Relaxed structures from a DFT study of interstitial Li at the B core of the 30° Shockley partial in BAs (F-43m)

They can include metastable forms and reference structures, such as a clean host or a free molecule. Learned potentials proposed many of the starting structures, and made any amorphous part.

The defect in the perfect supercell (As288B288Li, charge +1), relaxed in r2SCAN:
577
Lattice="17.5808 -16.5754 0 17.5808 16.5754 0 0 0 13.5337" pbc="T T T"
As 17.579 -14.504 0
B 19.532 -13.814 0.001
As 13.673 -11.741 0
As 19.527 -11.742 0.001
B 15.626 -11.05 0
B 21.48 -11.048 0.005
As 9.767 -8.979 0
As 15.625 -8.979 0
As 21.475 -8.976 0.003
B 11.72 -8.289 0
B 17.578 -8.287 0
B 23.425 -8.276 0.017
As 11.72 -6.218 0
As 17.578 -6.215 0
As 23.435 -6.205 0.003
B 7.814 -5.527 0
B 13.673 -5.527 0
B 19.531 -5.523 0
B 25.39 -5.518 0.005
As 7.814 -3.456 0
As 13.674 -3.455 0
As 19.532 -3.451 0
As 25.393 -3.446 0.001
As 31.258 -3.449 0
B 3.907 -2.765 0
B 9.767 -2.767 0
B 15.627 -2.763 0
B 21.485 -2.76 0
B 27.348 -2.759 0.001
As 3.905 -0.695 0
As 9.768 -0.696 0.001
As 15.628 -0.692 0
As 21.487 -0.688 0
As 27.348 -0.688 0
As 33.209 -0.689 0
B 0 0 0
B 5.858 -0.008 0.001
B 11.722 -0.008 0.001
B 17.581 0 0
B 23.44 0.002 0
B 29.302 0.001 0
As 5.853 2.062 0.002
As 11.727 2.062 0.004
As 17.583 2.072 0
As 23.441 2.073 0
As 29.301 2.073 0
B 7.811 2.737 0.003
B 13.678 2.76 0
B 19.535 2.763 0
B 25.395 2.763 0
B 31.255 2.763 0
As 7.79 4.801 0.04
As 13.685 4.832 0.004
As 19.537 4.835 0
As 25.395 4.835 0
B 9.789 5.51 0.037
B 15.636 5.526 0.001
B 21.489 5.525 0
B 27.348 5.525 0
As 9.791 7.631 0.04
As 15.633 7.598 0.001
As 21.489 7.597 0
B 11.744 8.299 0.004
B 17.585 8.289 0
B 23.442 8.287 0
As 11.727 10.37 0.002
As 17.584 10.36 0
As 23.442 10.358 0
B 19.536 11.05 0
B 13.681 11.055 0
As 19.535 13.121 0
B 15.63 13.815 0
B 16.603 -13.813 1.692
As 16.601 -11.741 1.692
As 22.454 -11.743 1.697
B 12.697 -11.05 1.692
B 18.554 -11.049 1.693
As 12.696 -8.979 1.692
As 18.552 -8.978 1.693
As 24.413 -8.974 1.697
B 8.791 -8.289 1.692
B 14.649 -8.288 1.692
B 20.504 -8.285 1.695
B 26.362 -8.276 1.711
As 8.791 -6.218 1.692
As 14.65 -6.217 1.692
As 20.507 -6.213 1.693
As 26.37 -6.204 1.697
B 10.744 -5.527 1.692
B 16.602 -5.525 1.692
B 22.459 -5.519 1.695
B 28.326 -5.521 1.694
As 4.884 -3.455 1.692
As 10.744 -3.456 1.692
As 16.603 -3.453 1.692
As 22.462 -3.448 1.693
As 28.325 -3.449 1.692
B 6.837 -2.766 1.692
B 12.697 -2.766 1.692
B 18.556 -2.762 1.692
B 24.416 -2.759 1.693
B 30.28 -2.76 1.692
As 0.976 -0.691 1.692
As 6.836 -0.695 1.693
As 12.699 -0.695 1.693
As 18.558 -0.69 1.692
As 24.417 -0.687 1.692
As 30.278 -0.689 1.692
B 2.93 -0.002 1.692
B 8.791 -0.008 1.693
B 14.652 -0.002 1.692
B 20.511 0.001 1.692
B 26.371 0.002 1.692
B 32.232 0.001 1.692
As 2.927 2.07 1.692
As 8.792 2.062 1.698
As 14.654 2.07 1.693
As 20.512 2.073 1.692
As 26.371 2.073 1.692
As 32.231 2.072 1.692
B 4.881 2.76 1.694
B 10.745 2.753 1.693
B 16.606 2.762 1.692
B 22.465 2.763 1.692
B 28.325 2.763 1.692
As 10.758 4.825 1.712
As 16.609 4.834 1.693
As 22.465 4.835 1.692
As 28.324 4.835 1.692
B 6.823 5.53 1.711
B 12.706 5.527 1.693
B 18.561 5.526 1.692
B 24.419 5.525 1.692
As 12.708 7.599 1.698
As 18.561 7.597 1.692
As 24.418 7.596 1.692
B 14.659 8.29 1.693
B 20.513 8.288 1.692
As 14.655 10.362 1.693
As 20.512 10.359 1.692
B 22.466 11.049 1.692
B 16.608 11.052 1.692
As 16.606 13.123 1.692
B 18.559 13.812 1.692
As 17.579 -14.504 3.384
B 19.532 -13.813 3.384
As 13.672 -11.741 3.383
As 19.529 -11.741 3.385
B 15.625 -11.05 3.384
B 21.481 -11.049 3.387
As 9.767 -8.979 3.383
As 15.625 -8.979 3.384
As 21.482 -8.977 3.385
B 11.72 -8.289 3.383
B 17.577 -8.287 3.384
B 23.435 -8.283 3.387
As 11.72 -6.218 3.383
As 17.578 -6.215 3.384
As 23.438 -6.211 3.385
B 7.814 -5.527 3.383
B 13.673 -5.527 3.383
B 19.531 -5.523 3.384
B 25.391 -5.519 3.387
As 7.814 -3.456 3.384
As 13.674 -3.455 3.383
As 19.532 -3.451 3.384
As 31.256 -3.451 3.384
As 25.393 -3.448 3.384
B 3.908 -2.764 3.383
B 9.768 -2.767 3.384
B 15.627 -2.763 3.383
B 21.485 -2.76 3.384
B 27.348 -2.76 3.384
As 3.906 -0.692 3.384
As 9.768 -0.696 3.385
As 15.628 -0.692 3.383
As 21.487 -0.688 3.384
As 27.348 -0.688 3.384
As 33.208 -0.69 3.383
B 0 0 3.384
B 5.86 -0.003 3.384
B 11.721 -0.005 3.384
B 17.581 0 3.383
B 23.44 0.002 3.384
B 29.301 0.001 3.384
As 5.858 2.069 3.385
As 11.724 2.067 3.386
As 17.583 2.072 3.383
As 23.441 2.074 3.383
As 29.301 2.073 3.383
B 7.811 2.759 3.385
B 13.676 2.761 3.383
B 19.535 2.763 3.383
B 25.395 2.763 3.383
B 31.254 2.763 3.383
As 7.812 4.832 3.391
As 13.68 4.833 3.386
As 19.537 4.835 3.384
As 25.395 4.835 3.383
B 9.764 5.528 3.389
B 15.632 5.526 3.384
B 21.49 5.525 3.383
B 27.348 5.525 3.383
As 9.77 7.6 3.391
As 15.633 7.598 3.385
As 21.489 7.597 3.383
B 11.723 8.292 3.385
B 17.585 8.289 3.384
B 23.442 8.287 3.383
As 11.723 10.363 3.385
As 17.583 10.36 3.384
As 23.442 10.358 3.383
B 13.677 11.053 3.384
B 19.536 11.05 3.383
As 19.535 13.122 3.383
B 15.629 13.814 3.383
B 16.603 -13.813 5.075
As 16.601 -11.741 5.075
As 22.46 -11.742 5.075
B 12.696 -11.05 5.075
B 18.553 -11.049 5.075
As 12.696 -8.979 5.075
As 18.554 -8.978 5.075
As 24.415 -8.976 5.075
B 8.791 -8.289 5.075
B 14.649 -8.288 5.075
B 20.506 -8.285 5.075
B 26.368 -8.283 5.075
As 8.791 -6.218 5.075
As 14.649 -6.217 5.075
As 20.508 -6.213 5.075
As 26.371 -6.211 5.075
B 10.744 -5.528 5.075
B 16.602 -5.525 5.075
B 22.46 -5.522 5.075
B 28.325 -5.522 5.075
As 4.884 -3.455 5.075
As 10.745 -3.457 5.075
As 16.603 -3.453 5.075
As 22.462 -3.45 5.075
As 28.325 -3.45 5.075
B 6.837 -2.765 5.075
B 12.697 -2.765 5.075
B 18.556 -2.761 5.075
B 24.416 -2.759 5.075
B 30.279 -2.761 5.075
As 0.976 -0.691 5.075
As 6.837 -0.694 5.075
As 12.699 -0.694 5.075
As 18.558 -0.69 5.075
As 24.417 -0.687 5.075
As 30.278 -0.689 5.075
B 2.93 -0.001 5.075
B 8.79 -0.004 5.075
B 14.651 -0.002 5.075
B 20.51 0.002 5.075
B 26.371 0.002 5.075
B 32.232 0.001 5.075
As 2.928 2.071 5.075
As 8.791 2.068 5.075
As 14.653 2.07 5.075
As 20.512 2.073 5.075
As 26.371 2.073 5.075
As 32.23 2.072 5.075
B 4.881 2.761 5.075
B 10.743 2.76 5.075
B 16.606 2.762 5.075
B 22.465 2.764 5.075
B 28.324 2.763 5.075
As 10.747 4.832 5.075
As 16.608 4.834 5.075
As 22.466 4.835 5.075
As 28.324 4.835 5.075
B 6.832 5.527 5.075
B 12.7 5.527 5.075
B 18.561 5.526 5.075
B 24.419 5.525 5.075
As 12.701 7.599 5.075
As 18.561 7.597 5.075
As 24.419 7.596 5.075
B 14.655 8.29 5.075
B 20.514 8.288 5.075
As 14.653 10.361 5.075
As 20.513 10.359 5.075
B 22.466 11.049 5.075
B 16.607 11.051 5.075
As 16.605 13.123 5.075
B 18.559 13.813 5.075
As 17.579 -14.504 6.767
B 19.532 -13.813 6.766
As 13.672 -11.741 6.767
As 19.529 -11.741 6.766
B 15.625 -11.05 6.767
B 21.481 -11.049 6.763
As 9.767 -8.979 6.767
As 15.625 -8.978 6.766
As 21.482 -8.977 6.765
B 11.72 -8.289 6.767
B 17.577 -8.286 6.766
B 23.435 -8.283 6.763
As 11.72 -6.218 6.767
As 17.578 -6.215 6.766
As 23.438 -6.211 6.765
B 7.814 -5.527 6.767
B 13.673 -5.527 6.767
B 19.531 -5.523 6.766
B 25.391 -5.519 6.763
As 7.814 -3.456 6.766
As 13.674 -3.455 6.767
As 19.532 -3.451 6.766
As 31.256 -3.451 6.766
As 25.393 -3.447 6.766
B 3.908 -2.764 6.767
B 9.768 -2.767 6.766
B 15.627 -2.763 6.767
B 21.485 -2.76 6.766
B 27.348 -2.76 6.766
As 3.906 -0.692 6.766
As 9.768 -0.696 6.765
As 15.628 -0.692 6.767
As 21.487 -0.688 6.766
As 27.348 -0.688 6.767
As 33.208 -0.69 6.767
B 0 0 6.767
B 5.86 -0.003 6.766
B 11.721 -0.005 6.766
B 17.581 0 6.767
B 23.44 0.002 6.767
B 29.302 0.001 6.767
As 5.858 2.069 6.765
As 11.724 2.067 6.764
As 17.583 2.072 6.767
As 23.441 2.074 6.767
As 29.301 2.073 6.767
B 7.811 2.759 6.765
B 13.676 2.761 6.767
B 19.535 2.763 6.767
B 25.395 2.763 6.767
B 31.254 2.763 6.767
As 7.812 4.832 6.759
As 13.68 4.833 6.764
As 19.537 4.835 6.767
As 25.395 4.835 6.767
B 9.764 5.528 6.761
B 15.632 5.526 6.766
B 21.49 5.525 6.767
B 27.348 5.525 6.767
As 9.77 7.6 6.759
As 15.633 7.598 6.765
As 21.489 7.597 6.767
B 11.723 8.292 6.765
B 17.585 8.289 6.766
B 23.442 8.287 6.767
As 11.723 10.363 6.765
As 17.583 10.36 6.766
As 23.442 10.358 6.767
B 13.677 11.053 6.766
B 19.536 11.05 6.767
As 19.535 13.122 6.767
B 15.629 13.814 6.767
B 26.362 -8.276 8.439
As 10.758 4.825 8.437
B 6.823 5.53 8.439
B 16.603 -13.813 8.458
As 16.601 -11.741 8.458
As 22.454 -11.743 8.453
B 12.697 -11.05 8.459
B 18.553 -11.049 8.457
As 12.696 -8.979 8.459
As 18.552 -8.978 8.457
As 24.413 -8.974 8.453
B 8.791 -8.289 8.459
B 14.649 -8.288 8.458
B 20.504 -8.285 8.455
As 8.791 -6.218 8.458
As 14.649 -6.217 8.459
As 20.507 -6.213 8.457
As 26.37 -6.204 8.453
B 10.744 -5.527 8.459
B 16.602 -5.525 8.458
B 22.459 -5.519 8.455
B 28.326 -5.521 8.456
As 4.884 -3.455 8.458
As 10.744 -3.456 8.458
As 16.603 -3.453 8.458
As 22.462 -3.448 8.457
As 28.325 -3.449 8.458
B 6.837 -2.766 8.458
B 12.697 -2.766 8.458
B 18.556 -2.762 8.458
B 24.416 -2.759 8.457
B 30.28 -2.76 8.458
As 0.976 -0.691 8.458
As 6.836 -0.695 8.457
As 12.699 -0.695 8.457
As 18.558 -0.69 8.458
As 24.417 -0.687 8.458
As 30.278 -0.689 8.458
B 2.93 -0.002 8.458
B 8.791 -0.008 8.457
B 14.652 -0.002 8.458
B 20.511 0.001 8.458
B 26.371 0.002 8.458
B 32.232 0.001 8.458
As 2.927 2.07 8.458
As 8.792 2.062 8.452
As 14.654 2.07 8.457
As 20.512 2.073 8.459
As 26.371 2.073 8.459
As 32.23 2.072 8.458
B 4.881 2.76 8.456
B 10.745 2.753 8.457
B 16.606 2.762 8.458
B 22.465 2.763 8.459
B 28.325 2.763 8.459
As 16.609 4.834 8.457
As 22.465 4.835 8.459
As 28.324 4.835 8.459
B 12.707 5.527 8.457
B 18.561 5.526 8.458
B 24.419 5.525 8.459
As 12.707 7.599 8.452
As 18.561 7.597 8.458
As 24.419 7.596 8.459
B 14.659 8.29 8.457
B 20.513 8.288 8.459
As 14.655 10.362 8.457
As 20.512 10.359 8.458
B 22.466 11.049 8.458
B 16.608 11.052 8.458
As 16.606 13.123 8.458
B 18.559 13.812 8.458
B 19.532 -13.814 10.149
As 19.527 -11.742 10.149
B 21.48 -11.048 10.145
As 21.475 -8.976 10.147
B 17.578 -8.287 10.15
B 23.425 -8.276 10.133
As 23.435 -6.204 10.147
B 19.531 -5.523 10.15
B 25.39 -5.518 10.145
As 25.393 -3.446 10.149
As 31.258 -3.449 10.15
B 21.485 -2.76 10.15
B 27.348 -2.76 10.149
As 3.905 -0.695 10.15
As 9.768 -0.696 10.149
B 5.858 -0.008 10.15
B 11.722 -0.008 10.149
As 5.853 2.062 10.148
As 11.727 2.062 10.146
B 7.811 2.737 10.147
As 7.79 4.801 10.11
As 13.686 4.832 10.146
B 9.789 5.51 10.113
B 15.636 5.526 10.149
As 9.791 7.631 10.11
As 15.633 7.598 10.149
B 11.743 8.299 10.147
As 11.727 10.37 10.148
B 13.681 11.055 10.15
As 17.579 -14.504 10.15
As 13.673 -11.741 10.15
B 15.626 -11.05 10.15
As 9.767 -8.979 10.15
As 15.625 -8.979 10.15
B 11.72 -8.289 10.15
As 11.72 -6.218 10.15
As 17.578 -6.215 10.15
B 7.814 -5.527 10.15
B 13.673 -5.527 10.15
As 7.814 -3.456 10.15
As 13.674 -3.455 10.15
As 19.532 -3.451 10.15
B 3.907 -2.765 10.15
B 9.767 -2.767 10.15
B 15.627 -2.763 10.15
As 15.628 -0.692 10.15
As 21.487 -0.688 10.15
As 27.348 -0.688 10.15
As 33.209 -0.69 10.15
B 0 0 10.15
B 17.581 0 10.15
B 23.44 0.002 10.15
B 29.302 0.001 10.15
As 17.583 2.072 10.15
As 23.441 2.073 10.15
As 29.301 2.073 10.15
B 13.678 2.76 10.15
B 19.535 2.763 10.15
B 25.395 2.763 10.15
B 31.255 2.763 10.15
As 19.537 4.835 10.15
As 25.395 4.835 10.15
B 21.489 5.525 10.15
B 27.348 5.525 10.15
As 21.489 7.597 10.15
B 17.585 8.289 10.15
B 23.442 8.287 10.15
As 17.584 10.36 10.15
As 23.442 10.358 10.15
B 19.536 11.05 10.15
As 19.535 13.121 10.15
B 15.63 13.814 10.15
B 16.603 -13.813 11.842
As 22.437 -11.75 11.842
As 16.601 -11.741 11.842
B 12.697 -11.051 11.842
B 18.554 -11.049 11.842
As 12.696 -8.979 11.842
As 18.553 -8.978 11.842
As 24.369 -8.944 11.842
B 8.791 -8.289 11.842
B 14.649 -8.288 11.842
B 20.505 -8.284 11.842
B 26.371 -8.24 11.842
As 8.791 -6.218 11.842
As 14.649 -6.217 11.842
As 20.507 -6.213 11.842
As 26.371 -6.187 11.842
B 10.744 -5.528 11.842
B 16.602 -5.525 11.842
B 22.459 -5.521 11.842
B 28.332 -5.518 11.842
As 4.884 -3.456 11.842
As 10.744 -3.456 11.842
As 16.603 -3.453 11.842
As 22.462 -3.449 11.842
As 28.327 -3.446 11.842
B 6.837 -2.767 11.842
B 12.697 -2.766 11.842
B 18.556 -2.762 11.842
B 24.416 -2.759 11.842
B 30.281 -2.759 11.842
As 0.976 -0.692 11.842
As 6.836 -0.696 11.842
As 12.699 -0.695 11.842
As 18.558 -0.69 11.842
As 24.417 -0.688 11.842
As 30.279 -0.688 11.842
B 2.929 -0.003 11.842
B 8.79 -0.009 11.842
B 14.652 -0.002 11.842
B 20.511 0.001 11.842
B 26.371 0.001 11.842
B 32.232 0.001 11.842
As 2.925 2.068 11.842
As 8.791 2.062 11.842
As 14.654 2.069 11.842
As 20.512 2.073 11.842
As 26.371 2.073 11.842
As 32.231 2.072 11.842
B 10.748 2.737 11.842
B 4.88 2.754 11.842
B 16.607 2.762 11.842
B 22.465 2.763 11.842
B 28.325 2.763 11.842
As 10.792 4.801 11.842
As 16.609 4.834 11.842
As 22.465 4.835 11.842
As 28.324 4.835 11.842
B 6.793 5.51 11.842
B 12.723 5.53 11.842
B 18.561 5.526 11.842
B 24.418 5.525 11.842
Li 8.79 6.217 11.842
As 12.706 7.601 11.842
As 18.561 7.597 11.842
As 24.418 7.597 11.842
B 14.659 8.291 11.842
B 20.513 8.288 11.842
As 14.655 10.363 11.842
As 20.512 10.359 11.842
B 22.466 11.049 11.842
B 16.608 11.052 11.842
As 16.606 13.123 11.842
B 18.559 13.812 11.842
